crystal & symmetry & system & theory & remark & lowest optical phonon at the zone centre (negative if imaginary) [cm⁻¹] \\
\hline
2H-SiC & P63mc & -1.5% biaxial strain in the (0001) plane & PET-OMat-S (machine-learned potential) & - & 254.4 \\
ordered RuGe$_{0.5}$Si$_{0.5}$ & P2$_1$ & +1.5% (001) biaxial strain & DFT (PBEsol) & - & 131.5 \\
RbVMnO$_6$ & Imma & - & SevenNet-0 (machine-learned potential) & - & -262.2 \\
delta-YH$_2$ & - & - & DFT (r2SCAN) & doubtful & 923.9 \\
LiAu$_2$ & P$\bar{3}$m1 & - & DFT (r2SCAN) & - & 32.84 \\
NiFePBr & - & 2D form, uniaxial strain ε$_{yy}$ = -0.8%, y in-plane and ⊥ shortest lattice vector & PET-OMat-S (machine-learned potential) & - & 76.64 \\
SrTaSbO$_6$ & F$\bar{4}$3m & - & SevenNet-0+D3(BJ) (machine-learned potential) & - & -86.97 \\
Ruddlesden-Popper Sr2TiO4 & I4/mmm & - & DFT (PBE) & - & 86.24 \\
TiSiO$_4$ & Cmmm & - & rigid-ion Morse (force field) & - & 38.26 \\
B$_2$NP & R3m & ε$_{biax}$ = +2% in the (0001) plane, all other strains zero & GFN1-xTB (tight binding) & - & 282.0 \\
Al$_5$ZnO$_8$ & F$\bar{4}$3m & - & MACE-MPA-0 (machine-learned potential) & - & 198.1 \\
InAlO$_3$ & R3c & - & DFT (LDA) & - & 148.7 \\